formula & space group & case & theory & remark & defect formation energy [eV] \\
\hline
Mg2Ga2S5 & P-3m1 & neutral S-on-Ga antisite, 36-atom cell, from the pure elements & MACE-MPA-0+D3(BJ) (machine-learned potential) & - & 3.2 \\
Rh4CuZn3 & I4/mmm, tetragonal & neutral Cu monovacancy, 32-atom simulation cell, with respect to the elemental phases & DFT-PBEsol & - & 1.8 \\
TlCdSb & Pnma, orthorhombic & neutral Cd on the Tl site, 24-atom simulation cell, with respect to the elemental phases & DFT-r2SCAN & doubtful: it relaxed to a cell whose proportions differ from the given one's by over 8% & 0.8 \\
LaInAl & Pnma, orthorhombic & neutral In monovacancy, 24-atom simulation cell, with respect to the elemental phases & PET-OMAD-S (machine-learned potential) & - & 1.5 \\
La2AuGe & P21/m, monoclinic & neutral Au on the Ge site, 32-atom simulation cell, with respect to the elemental phases & DFT-r2SCAN & - & 0.1 \\
MgZnSn3O8 & Cm, monoclinic & neutral Zn on the Sn site (site 2 of 2), 26-atom simulation cell, with respect to the elemental phases & DFT-r2SCAN & - & 4.5 \\
Y3AuZn2 & P4/mmm, tetragonal & neutral Au monovacancy, 24-atom simulation cell, with respect to the elemental phases & DFT (LDA) & doubtful: it includes the strain energy of another functional's geometry & 2.6 \\
K5F4Cl & R-3m, rhombohedral & neutral K monovacancy (site 2 of 3), 40-atom simulation cell, with respect to the elemental phases & DFT-r2SCAN & - & 5.4 \\
ZrPd6Zn & P4/mmm, tetragonal & neutral Zn monovacancy, 32-atom simulation cell, with respect to the elemental phases & DFT-PBEsol & - & 2.7 \\
Ge7C & P-43m, cubic & neutral Ge monovacancy (next to 4 Ge), C-rich case, periodic cell with 32 atoms & optB88-vdW & doubtful: it includes the strain energy of another functional's geometry & 0.9 \\
Cs2Tl3Br5 & C2/m, monoclinic & neutral F interstitial defect, 30-atom simulation cell, with respect to the elemental phases & vdW-DF-C09 & doubtful: it includes the strain energy of another functional's geometry & -1.7 \\
CdHg6Te7 & P1, triclinic & neutral Hg self-interstitial, 28-atom simulation cell, with respect to the elemental phases & DFT-PBEsol & - & 1.3 \\
W3Mo2GeSi9 & Fmm2, orthorhombic & neutral W monovacancy (next to 10 Si), 45-atom simulation cell, with respect to the elemental phases & DFT-r2SCAN & - & 3.5 \\
ScGeSb3Te7 & P3m1, trigonal & neutral Te monovacancy (site 7 of 7), 36-atom simulation cell, with respect to the elemental phases & rVV10 & - & 1.6 \\
VNiGa & P63/mmc, hexagonal & neutral Ga monovacancy, 36-atom simulation cell, with respect to the elemental phases & DFT-PBEsol & - & 1.2 \\
CaRuB & P4/nmm, tetragonal & neutral Ru monovacancy, 24-atom simulation cell, with respect to the elemental phases & DFT-r2SCAN & - & 2.8 \\
SnSi3 & Cm, monoclinic & neutral Si on the Sn site, Sn-rich case, periodic cell with 40 atoms & DFT-HSE06 & doubtful: it includes the strain energy of another functional's geometry & -0.6 \\
LiBi4Nb3O14 & C2/c, monoclinic & neutral Bi monovacancy (7-fold site), 44-atom simulation cell, with respect to the elemental phases & DFT-r2SCAN & - & 5.7 \\
Rb4NiO4 & C2/m & neutral Rb vacancy (6-fold site), 36-atom cell, from the pure elements & MS1 & doubtful: it includes the strain energy of another functional's geometry & 2.2 \\
Tl2SeCl2Br4 & I4/m, tetragonal & neutral Se monovacancy, 36-atom simulation cell, with respect to the elemental phases & PET-OMat-S (machine-learned potential) & doubtful: the cell's symmetry or starting geometry may have kept it from a lower structure & 2.5 \\
ZrPt2S2Te4 & P3m1 & neutral Te-on-Zr antisite, 36-atom cell, from the pure elements & r2SCAN+rVV10 & - & 4.3 \\
Sr4Au2N & I4/mmm, tetragonal & neutral Au on the Sr site (14-fold site), 35-atom simulation cell, with respect to the elemental phases & DFT-r2SCAN & - & 0.8 \\
Ca6Pd5Ag & Cmmm & neutral Pd vacancy (site 3 of 3), 36-atom cell, from the pure elements & DFT-PBEsol & - & 1.1 \\
In4Al3P5Sb2 & Cm, monoclinic & neutral In monovacancy (site 3 of 4), 42-atom simulation cell, with respect to the elemental phases & optPBE-vdW & doubtful: it includes the strain energy of another functional's geometry & 1.6 \\
Cd2STe & I-42d, tetragonal & neutral Te on the S site, 40-atom simulation cell, with respect to the elemental phases & PET-MAD-S 1.6 (machine-learned potential) & - & 0.6 \\
TaW3SSe7 & Pm & neutral Se vacancy (site 2 of 7), 24-atom cell, from the pure elements & DFT-HSE06 & doubtful: it includes the strain energy of another functional's geometry & 3.0 \\
Sc5Ir3 & P63/mcm & neutral H interstitial, 32-atom cell, Ir-rich & DFT (LDA) & doubtful: it includes the strain energy of another functional's geometry & -1.1 \\
Nb5W2 & I4/mmm, tetragonal & neutral W monovacancy, W-rich case, periodic cell with 35 atoms & DFT-HSE06 & doubtful: it includes the strain energy of another functional's geometry & 4.1 \\
Ba2ZnAl7 & P-4m2, tetragonal & neutral Ba monovacancy, 40-atom simulation cell, with respect to the elemental phases & r2SCAN+SOC & doubtful: it includes the strain energy of another functional's geometry & 3.6 \\
Ni9In2Sb & P4/mmm & neutral In vacancy, 48-atom cell, from the pure elements & SevenNet-0 (machine-learned potential) & - & 2.2 \\
In5AlN3P3 & P3m1, trigonal & neutral F interstitial defect, 36-atom simulation cell, with respect to the elemental phases & DFT-PBEsol & - & -1.9 \\
Ba2Sr7 & P-3m1, trigonal & neutral Sr monovacancy (next to 3 Ba and 5 Sr), Ba-rich case, periodic cell with 36 atoms & r2SCAN+rVV10 & doubtful: it includes the strain energy of another functional's geometry & 1.0 \\